Computed values

The band of the antisymmetric B-Cl stretch of Cl bonded to B (one mode per cell) at the reacting site after the step BCl3(g) → BCl2* + Cl* (at two bonded surface atoms (bare Si and bare Si)) on otherwise H-terminated Si(110) (supercell cross-section 1.3 nm²) was studied in rev-vdW-DF2 (remark: not checked against measurements; the product may have lower forms), where its infrared intensity (per cell, field normal to the surface) equals 1.0 km/mol. The band of the O-H stretch of weakly hydrogen-bonded OH bonded to Si (the higher in wavenumber of 2 such; 2 modes per cell) at the reacting site before the step O-H* + Ru(EtCp)(dmpd) → O-Ru(dmpd)* + EtCpH (dmpd = 2,4-dimethylpentadienyl) on hydroxylated (101) face of α-cristobalite SiO₂ with 4.9 OH nm⁻² present as single silanols (supercell cross-section 1.6 nm²) was studied in r2SCAN+rVV10 (remark: not checked against measurements), where its infrared intensity (per cell, field normal to the surface) equals 8.9 km/mol. Within rev-vdW-DF2, the band of the bend of OH bonded to two Hf (the highest in wavenumber of 5 such; 3 modes per cell) at the reacting site before the step O-H* + HfCl4 → O-HfCl3* + HCl on hydroxylated monoclinic HfO2(001), with 7.6 bridging OH per nm² (1.1 nm² cell) (remark: not checked against measurements) is found to have an infrared intensity (per cell, field normal to the surface) of 2.4 km/mol. Within GGA-PBEsol, the band of the symmetric In-C stretch of CH3 bonded to In (one mode per cell) at the reacting site after the step InMe3 → InMe2* + Me* on Ru(0001) with 0.25 ML of O in hcp hollows, (2×2) (supercell cross-section 1.0 nm²) (remark: not checked against measurements; another conformer than in r2SCAN+rVV10; the product may have lower forms) is found to have an infrared intensity (per cell, field normal to the surface) of 6.2 km/mol.